Computed values

Ruddlesden–Popper K2NiF4(001) surface, thickness t = 19.4 Å
functional: r2SCAN
remark: not the ground state
surface energy: 0.22 J/m²

Al2BP2As(11-20) surface in P3m1, No. 156, thickness t = 9.2 Å
functional: TPSS
remark: doubtful: it includes the strain energy of another functional's geometry
surface energy: 0.76 J/m²

TiSi3C4 in P3m1, Ta substituting for Ti (site 2 of 2), 25% Ta
functional: DD-r²SCANH
remark: doubtful: the moment doesn't fit the electron count, so bands are partly filled on this k-mesh
net spin moment of the cell: 0.875 μB
largest spin moment on one atom: 0.336 μB

PtCu5Zn6(001) surface in Immm, No. 71, thickness t = 17.2 Å
functional: SG4
remark: doubtful: it includes the strain energy of another functional's geometry
surface energy: 1.61 J/m²

Ti2Mo in I4/mmm
functional: HSE06
density of states within about 0.4 eV of the Fermi level: 1.033 states/eV per atom

Zr3O2(10-11) surface in R-3c, No. 167, thickness t = 11.5 Å
functional: MS-PBEl
work function: 2.74 eV

Hf2TiSe4Te2, neutral V_Hf center (next to 3 Se and 3 Te) in a sheet, relative to the pure elements, supercell of 27 atoms
functional: PBEsol
formation energy: 4.82 eV

BaYPd2Ga2(11-20) surface in P-3m1, No. 164, thickness t = 9.0 Å
functional: r²SCAN+SOC
density of states within about 0.2 eV of the Fermi level: 0.742 states/eV per atom

wurtzite-stannite MgCu2SiSe4
functional: r²SCAN+rVV10
theoretical widest gap near the Fermi level: 1.361 eV
theoretical gap between filled and empty levels: 1.361 eV

Pt5NiGe4 in Amm2, No. 38
functional: EV93
density of states within about 0.4 eV of the Fermi level: 0.413 states/eV per atom

L12 AgCu3 in Pm-3m, No. 221
functional: r2SCAN
volume: 13.0 Å³ per atom

Zn4SSe3 in Cm, neutral S-on-Se antisite (site 2 of 3), 32-atom cell, from the pure elements
functional: vdW-DF3-opt1
remark: doubtful: it includes the strain energy of another functional's geometry
formation energy: -0.38 eV

Cd4SnS3Te2 in Cm, neutral Te vacancy (next to 3 Cd and 3 Sn), 30-atom cell
functional: r2SCAN
density of states within about 0.4 eV of the Fermi level: 0.150 states/eV per atom

NbMo2S5Se in Cm
functional: r²SCAN+D3(BJ)
volume: 18.6 Å³ per atom

elpasolite Rb2NaErF6
functional: HISS
remark: doubtful
theoretical widest gap near the Fermi level: 8.100 eV

CrRh3 in P-6m2, No. 187, Cu_Rh center (next to 3 Cr and 9 Rh), sublattice concentration 1/27
functional: PET-OMat-S (machine-learned potential)
substitution energy: 0.76 eV

ordered Mg0.4Cd0.4Zn0.2S in Cm, No. 8
functional: SevenNet-l3i5 (machine-learned potential)
formation energy: -0.98 eV per atom

CaZn(110) surface in Pm-3m, No. 221, thickness t = 10.2 Å
functional: PBEsol
surface energy: 0.73 J/m²

ZrSe3 in P21/m, No. 11, Pt_Zr center, 25% Pt doping
functional: rSCAN
theoretical gap between filled and empty levels: 0.080 eV

Fe2CoNi3 in Cmmm, neutral C interstitial, 36-atom cell, from the pure elements
functional: r²SCAN+rVV10
formation energy: 1.43 eV

BaBi4O6Cl2 in I4/mmm, S substituting for Cl, 1 in 4
functional: HSE06+D3(BJ)
density of states within about 0.4 eV of the Fermi level: 0.290 states/eV per atom

Hf6CN5(010) surface in Cmmm, No. 65, thickness t = 13.6 Å
functional: HSE06
theoretical band gap: 0.00 eV

YbSn3, (111) film, with a thickness of about 11 Å
functional: PBEsol
lattice constant a: 6.547 Å
mean distance to the nearest neighbour: 3.200 Å
height between the outermost atoms: 8.008 Å

V2NbTa2C5 in I4/mmm
functional: r2SCAN
lattice constant a: 3.095 Å
lattice constant c: 21.71 Å
density: 9.852 g/cm³
mean distance to the nearest neighbour: 2.097 Å
shortest distance between two atoms: 1.991 Å